Cu2MgGeSe4 (space group I-42m) by r2SCAN+rVV10 => theoretical Kane parameter Ep for the transition across the lowest direct bandgap 2.56 eV
MgAg4In (space group C2/m) by r2SCAN meta-GGA => magnetic moment per atom 0.00 μ_B/atom
Co2Mg3La4 (space group P2/m, no. 10) by r2SCAN, for the best-conducting or the mean polarisation => lowest plasmon resonance energy (max-conductivity or avg. polarization) 11.19 eV
Ga2Sr3O6 (space group I4/mmm, no. 139) by ensemble Monte Carlo (on r2SCAN's valleys corrected by HSE06) => electron drift mobility in the field direction from Monte Carlo simulation 100 cm²/(V s), average carrier energy for electrons under a 20 kV/cm applied field 0.040 eV, mean electron velocity over the first 50 nm of travel (E = 20 kV/cm) 0.18 10⁷ cm/s, electron vd (20 kV/cm) 0.19 10⁷ cm/s
SrCaCuP2O8 (space group Cm, no. 8) by Meep, on r2SCAN+U with the gap of HSE06 => ER of the wire-grid polarizer (WGP) at 365 nm 0.0 dB, WGP transmittance at 365 nm 96 %
ScKH2As2O8 (space group C2/c, no. 15) by r2SCAN+rVV10 => shear modulus 27 GPa, Young's modulus (Y) 69 GPa
Y2Se2S (space group Immm, no. 71) by r2SCAN's bands fitted to HSE06's (with spin-orbit coupling) => band gap used in the calculation (HSE06 with spin-orbit coupling) 1.84 eV
CuFe2Ge2 (space group Pmma, no. 51) by r2SCAN meta-GGA => magnetic moment per atom 0.00 μ_B/atom